Computed values

HSE06 with spin-orbit coupling predicts that TlGeI₂Cl (Pc) has a HSE06 conduction-band-edge Rashba constant of 1.28 eV Å, a HSE06 single-axis weight of the spin polarisation at the bottom of the conduction band of 99 %, an overall uniaxial spin fraction at the conduction band minimum in HSE06 of 97 %, a valley splitting Δv of the valence band edge at the HSE06 level of 0.000 meV and a difference between the minimum direct gap and the fundamental gap (HSE06+SOC) of 0.01 eV.
DFT-HSE06 gives TlAgSe (Cmce) a calculated direct band gap of 1.13 eV.
r2SCAN+rVV10 gives LiSnTeI (Pmm2) a heat of formation of -0.78 eV atom⁻¹.
DFT-r2SCAN gives Cr₄ZnB₄ (Immm) a theoretical density of 6.44 g/cm^3, an energy relative to the most stable decomposition products of 43 meV per atom, a cohesive energy (E_coh) of 4.80 eV atom⁻¹ and a total density of states (TDOS) at EF of 0.32 per eV per atom.
r2SCAN+rVV10 gives tetragonal TiSnO3 (P4mm) a heat of formation of -2.52 eV atom⁻¹.
DFT-r2SCAN gives ZrRh₃Ga₂ (P3̄m1) a volume per atom of 14.9 Å³ per atom.
HSE06+D3 gives Cd₂SeBr₂ (P3̄m1) a volume per atom of 25.6 Å³ per atom.
DFT-r2SCAN gives NbO-type WN a calculated band gap of 0.00 eV.
DFT-HSE06 predicts that Hg2WTe2O8 (P-1) has a calculated band gap of 3.98 eV.
r2SCAN+rVV10 gives Bi2SnSe4 (R3m) a volume per atom of 28.8 Å³ per atom.
r2SCAN+rVV10 predicts that CaWO₄ (P2/c) has a calculated band gap of 3.79 eV.
DFT-PBE predicts that SrNi₂Si₂ (I4/mmm) has a volume per atom of 16.8 Å³ per atom.